Calculated properties

HSE06 on r²SCAN geometries run on Ga-Zn-O in the amorphous phase (Ga:Zn at. ratio 5:1), Ga atom (neighbours O at 1.87, 1.88, 1.89 and 1.89 Å; nearest metal Ga at 2.92 Å; 1.98 Å from the defect) at an O vacancy (charge +1; the missing O was bonded to 2 Ga and 1 Zn; nearest metals Ga at 1.9 Å, Ga at 2.0 Å, Zn at 2.5 Å, Ga at 3.0 Å and Ga at 3.2 Å) (remark: not checked against measurements; a learned potential made the glass; this method's Ga and In couplings were 30 to 70% too small in two measured radicals; the isotropic part lacks core polarization; this form is never the stable one in HSE06) finished: ⁶⁹Ga Fermi-contact hyperfine constant = 381 MHz, smallest-magnitude principal component of the ⁶⁹Ga HFC tensor = 359 MHz, ⁶⁹Ga hyperfine coupling Ayy (intermediate-magnitude principal value) = 361 MHz, largest-magnitude principal component of the gallium-69 hyperfine interaction = 424 MHz
LAK on r²SCAN geometries run on In-Ga-O in the amorphous phase (In:Ga at. ratio 1:5), Ga atom (neighbours O at 1.85, 1.86, 1.90 and 1.92 Å; H at 2.06 Å; nearest metal Ga at 3.00 Å; 2.06 Å from the defect) at an O vacancy holding two H (charge +1; as two H on metals; the missing O was bonded to 1 In and 3 Ga; nearest metals Ga at 2.1 Å, Ga at 2.3 Å, In at 2.3 Å, Ga at 2.9 Å and In at 3.6 Å) (remark: a learned potential made the glass; the structure isn't a minimum in HSE06; the isotropic part lacks core polarization; this form is never the stable one in HSE06) finished: ⁶⁹Ga Fermi-contact hyperfine constant = -133 MHz, smallest-magnitude principal component of the ⁶⁹Ga HFC tensor = -114 MHz, ⁶⁹Ga hyperfine coupling Ayy (intermediate-magnitude principal value) = -141 MHz, largest-magnitude principal component of the gallium-69 hyperfine interaction = -145 MHz
r2SCAN meta-GGA run on a-Ga₂O₃, Ga atom (neighbours O at 1.87, 1.88, 1.91 and 2.05 Å; nearest metal Ga at 2.75 Å; 1.94 Å from the defect) at an O vacancy holding one H (charge 0; as H on metal; the missing O was bonded to 3 Ga; nearest metals Ga at 1.8 Å, Ga at 1.9 Å, Ga at 2.1 Å, Ga at 3.1 Å and Ga at 3.3 Å) (remark: not checked against measurements; a learned potential made the glass; this method's Ga and In couplings were 30 to 70% too small in two measured radicals; the isotropic part lacks core polarization; this form is never the stable one in HSE06) finished: ⁶⁹Ga Fermi-contact hyperfine constant = 872 MHz, smallest-magnitude principal component of the ⁶⁹Ga HFC tensor = 839 MHz, ⁶⁹Ga hyperfine coupling Ayy (intermediate-magnitude principal value) = 842 MHz, largest-magnitude principal component of the gallium-69 hyperfine interaction = 936 MHz
HSE06 on r²SCAN geometries run on non-crystalline In–Ga–Zn oxide with [In]:[Ga]:[Zn] = 1:4:1, Ga atom (neighbours O at 1.79, 1.81 and 1.83 Å; nearest metal Ga at 2.92 Å; 1.91 Å from the defect) at an O vacancy (charge +1; the missing O was bonded to 2 Ga and 1 Zn; nearest metals Ga at 1.8 Å, Ga at 1.9 Å, Zn at 2.2 Å, Zn at 3.6 Å and Zn at 3.7 Å) (remark: not checked against measurements; a learned potential made the glass; this method's Ga and In couplings were 30 to 70% too small in two measured radicals; the isotropic part lacks core polarization; this form is never the stable one in HSE06) finished: ⁶⁹Ga Fermi-contact hyperfine constant = 526 MHz, smallest-magnitude principal component of the ⁶⁹Ga HFC tensor = 485 MHz, ⁶⁹Ga hyperfine coupling Ayy (intermediate-magnitude principal value) = 490 MHz, largest-magnitude principal component of the gallium-69 hyperfine interaction = 604 MHz
LAK on r²SCAN geometries run on Ga-Zn-O in the amorphous phase (Ga:Zn at. ratio 1:1), Ga atom (neighbours O at 1.87, 1.89, 1.91, 1.96 and 2.14 Å; nearest metal Zn at 2.78 Å; 4.55 Å from the defect) at an O vacancy (charge +1; the missing O was bonded to 1 Ga and 3 Zn; nearest metals Ga at 1.9 Å, Zn at 2.5 Å, Zn at 2.6 Å, Zn at 2.7 Å and Ga at 3.6 Å) (remark: not checked against measurements; a learned potential made the glass; the isotropic part lacks core polarization; this form is never the stable one in HSE06) finished: ⁶⁹Ga Fermi-contact hyperfine constant = 70.9 MHz, smallest-magnitude principal component of the ⁶⁹Ga HFC tensor = 67.0 MHz, ⁶⁹Ga hyperfine coupling Ayy (intermediate-magnitude principal value) = 67.5 MHz, largest-magnitude principal component of the gallium-69 hyperfine interaction = 78.2 MHz
HSE06 on r²SCAN geometries run on non-crystalline In–Ga–Zn oxide with [In]:[Ga]:[Zn] = 1:1:4, Ga atom (neighbours O at 1.85, 1.86 and 1.87 Å; nearest metal Zn at 2.90 Å; 1.76 Å from the defect) with the most spin in its sphere at an O vacancy holding one H (charge 0; as H on metal; the missing O was bonded to 1 Ga and 2 Zn; nearest metals Ga at 1.8 Å, Zn at 1.9 Å, Zn at 2.1 Å, Zn at 3.2 Å and Zn at 3.2 Å) (remark: not checked against measurements; a learned potential made the glass; this method's Ga and In couplings were 30 to 70% too small in two measured radicals; the isotropic part lacks core polarization; this form is never the stable one in HSE06) finished: ⁶⁹Ga Fermi-contact hyperfine constant = 1967 MHz, smallest-magnitude principal component of the ⁶⁹Ga HFC tensor = 1891 MHz, ⁶⁹Ga hyperfine coupling Ayy (intermediate-magnitude principal value) = 1894 MHz, largest-magnitude principal component of the gallium-69 hyperfine interaction = 2116 MHz
HSE06 on r²SCAN geometries run on amorphous InGaZnO4 of low density (5.24 g/cm³), Ga atom (neighbours O at 1.84, 1.84 and 1.88 Å; nearest metal Zn at 3.04 Å; 1.84 Å from the defect) with the most spin in its sphere at an O vacancy holding one H (charge 0; as H on metal; the missing O was bonded to 1 Ga and 2 Zn; nearest metals Ga at 1.8 Å, Zn at 1.9 Å, Zn at 2.1 Å, Zn at 2.8 Å and Zn at 3.8 Å) (remark: not checked against measurements; a learned potential made the glass; it may ionize in a larger cell; this method's Ga and In couplings were 30 to 70% too small in two measured radicals; the isotropic part lacks core polarization; this form is never the stable one in HSE06) finished: ⁶⁹Ga Fermi-contact hyperfine constant = 1404 MHz, smallest-magnitude principal component of the ⁶⁹Ga HFC tensor = 1353 MHz, ⁶⁹Ga hyperfine coupling Ayy (intermediate-magnitude principal value) = 1356 MHz, largest-magnitude principal component of the gallium-69 hyperfine interaction = 1503 MHz
r2SCAN meta-GGA run on amorphous In-Ga-Zn oxide (In:Ga:Zn = 2:1:3), Ga atom (neighbours O at 1.81, 1.86, 2.09 and 2.10 Å; nearest metal Zn at 2.92 Å; 1.85 Å from the defect) with the most spin in its sphere at an O vacancy (charge +1; the missing O was bonded to 2 In, 1 Ga and 1 Zn; nearest metals Ga at 1.8 Å, In at 2.3 Å, In at 2.4 Å, Zn at 2.5 Å and Ga at 3.2 Å) (remark: not checked against measurements; a learned potential made the glass; it may ionize in a larger cell; this method's Ga and In couplings were 30 to 70% too small in two measured radicals; the isotropic part lacks core polarization; this form is never the stable one in HSE06) finished: ⁶⁹Ga Fermi-contact hyperfine constant = 1007 MHz, smallest-magnitude principal component of the ⁶⁹Ga HFC tensor = 970 MHz, ⁶⁹Ga hyperfine coupling Ayy (intermediate-magnitude principal value) = 974 MHz, largest-magnitude principal component of the gallium-69 hyperfine interaction = 1077 MHz
r2SCAN meta-GGA run on Ga-Zn-O in the amorphous phase (Ga:Zn at. ratio 2:1), Ga atom (neighbours O at 1.76, 1.88 and 1.89 Å; nearest metal Ga at 2.88 Å; 1.39 Å from the defect) with the most spin in its sphere at an O vacancy (charge +1; the missing O was bonded to 2 Ga and 1 Zn; nearest metals Ga at 1.4 Å, Ga at 1.8 Å, Zn at 2.6 Å, Ga at 3.5 Å and Zn at 3.6 Å) (remark: not checked against measurements; a learned potential made the glass; this method's Ga and In couplings were 30 to 70% too small in two measured radicals; the isotropic part lacks core polarization; this form is never the stable one in HSE06) finished: ⁶⁹Ga Fermi-contact hyperfine constant = 958 MHz, smallest-magnitude principal component of the ⁶⁹Ga HFC tensor = 900 MHz, ⁶⁹Ga hyperfine coupling Ayy (intermediate-magnitude principal value) = 901 MHz, largest-magnitude principal component of the gallium-69 hyperfine interaction = 1071 MHz
r2SCAN meta-GGA run on non-crystalline In–Ga–Zn oxide with [In]:[Ga]:[Zn] = 2:1:2, Ga atom (neighbours O at 1.83, 1.90 and 1.91 Å; nearest metal Zn at 2.86 Å; 1.88 Å from the defect) with the most spin in its sphere at an O vacancy (charge +1; the missing O was bonded to 1 In and 2 Ga; nearest metals Ga at 1.7 Å, Ga at 1.9 Å, In at 2.6 Å, Ga at 3.1 Å and Zn at 3.4 Å) (remark: not checked against measurements; a learned potential made the glass; this method's Ga and In couplings were 30 to 70% too small in two measured radicals; the isotropic part lacks core polarization; this form is never the stable one in HSE06) finished: ⁶⁹Ga Fermi-contact hyperfine constant = 1094 MHz, smallest-magnitude principal component of the ⁶⁹Ga HFC tensor = 1035 MHz, ⁶⁹Ga hyperfine coupling Ayy (intermediate-magnitude principal value) = 1041 MHz, largest-magnitude principal component of the gallium-69 hyperfine interaction = 1207 MHz
LAK on r²SCAN geometries run on non-crystalline In–Ga–Zn oxide with [In]:[Ga]:[Zn] = 1:3:2, Ga atom (neighbours O at 1.83, 1.84, 1.90 and 1.91 Å; nearest metal Zn at 2.97 Å; 2.79 Å from the defect) at interstitial H (charge 0; as H on metal; nearest metals Zn at 1.8 Å, Ga at 1.9 Å, Ga at 2.8 Å, Ga at 2.8 Å and Zn at 3.1 Å) (remark: a learned potential made the glass; the isotropic part lacks core polarization; this form is never the stable one in HSE06) finished: ⁶⁹Ga Fermi-contact hyperfine constant = -53.2 MHz, smallest-magnitude principal component of the ⁶⁹Ga HFC tensor = -51.0 MHz, ⁶⁹Ga hyperfine coupling Ayy (intermediate-magnitude principal value) = -53.1 MHz, largest-magnitude principal component of the gallium-69 hyperfine interaction = -55.4 MHz
HSE06 on r²SCAN geometries run on In-Ga-O in the amorphous phase (In:Ga at. ratio 1:2), Ga atom (neighbours O at 1.86, 1.88 and 1.89 Å; nearest metal Ga at 3.05 Å; 1.75 Å from the defect) with the most spin in its sphere at an O vacancy (charge +1; the missing O was bonded to 1 In and 2 Ga; nearest metals Ga at 1.8 Å, Ga at 1.9 Å, In at 2.0 Å, Ga at 3.0 Å and Ga at 3.3 Å) (remark: not checked against measurements; a learned potential made the glass; this method's Ga and In couplings were 30 to 70% too small in two measured radicals; the isotropic part lacks core polarization; this form is never the stable one in HSE06) finished: ⁶⁹Ga Fermi-contact hyperfine constant = 1931 MHz, smallest-magnitude principal component of the ⁶⁹Ga HFC tensor = 1874 MHz, ⁶⁹Ga hyperfine coupling Ayy (intermediate-magnitude principal value) = 1876 MHz, largest-magnitude principal component of the gallium-69 hyperfine interaction = 2043 MHz
LAK on r²SCAN geometries run on non-crystalline In–Ga–Zn oxide with [In]:[Ga]:[Zn] = 1:3:6, Ga atom (neighbours O at 1.83, 1.84, 1.87 and 1.90 Å; nearest metal Zn at 2.96 Å; 2.39 Å from the defect) at interstitial H (charge 0; as H on metal; nearest metals Zn at 1.8 Å, Zn at 1.8 Å, Ga at 2.4 Å, Ga at 2.7 Å and Zn at 3.0 Å) (remark: a learned potential made the glass; the structure isn't a minimum in HSE06; the isotropic part lacks core polarization; this form is never the stable one in HSE06) finished: ⁶⁹Ga Fermi-contact hyperfine constant = -37.6 MHz, smallest-magnitude principal component of the ⁶⁹Ga HFC tensor = -36.9 MHz, ⁶⁹Ga hyperfine coupling Ayy (intermediate-magnitude principal value) = -37.8 MHz, largest-magnitude principal component of the gallium-69 hyperfine interaction = -38.2 MHz
HSE06 on r²SCAN geometries run on In-Ga-O in the amorphous phase (In:Ga at. ratio 3:1), Ga atom (neighbours O at 1.81, 1.83 and 1.89 Å; nearest metal In at 2.97 Å; 1.86 Å from the defect) with the most spin in its sphere at an O vacancy (charge +1; the missing O was bonded to 3 In and 1 Ga; nearest metals Ga at 1.9 Å, In at 2.1 Å, In at 2.4 Å, In at 2.5 Å and In at 3.7 Å) (remark: not checked against measurements; a learned potential made the glass; this method's Ga and In couplings were 30 to 70% too small in two measured radicals; the isotropic part lacks core polarization; this form is never the stable one in HSE06) finished: ⁶⁹Ga Fermi-contact hyperfine constant = 977 MHz, smallest-magnitude principal component of the ⁶⁹Ga HFC tensor = 924 MHz, ⁶⁹Ga hyperfine coupling Ayy (intermediate-magnitude principal value) = 927 MHz, largest-magnitude principal component of the gallium-69 hyperfine interaction = 1081 MHz
r2SCAN meta-GGA run on non-crystalline In–Ga–Zn oxide with [In]:[Ga]:[Zn] = 2:1:1, Ga atom (neighbours O at 1.86, 1.91, 1.95, 1.97 and 2.02 Å; H at 1.90 Å; nearest metal Zn at 2.86 Å; 1.9 Å from the defect) at interstitial H (charge 0; as H on metal; nearest metals Ga at 1.9 Å, Zn at 2.6 Å, Ga at 2.7 Å, Ga at 2.8 Å and In at 2.9 Å) (remark: a learned potential made the glass; this method's Ga and In couplings were 30 to 70% too small in two measured radicals; the isotropic part lacks core polarization; this form is never the stable one in HSE06) finished: ⁶⁹Ga Fermi-contact hyperfine constant = -226 MHz, smallest-magnitude principal component of the ⁶⁹Ga HFC tensor = -203 MHz, ⁶⁹Ga hyperfine coupling Ayy (intermediate-magnitude principal value) = -237 MHz, largest-magnitude principal component of the gallium-69 hyperfine interaction = -239 MHz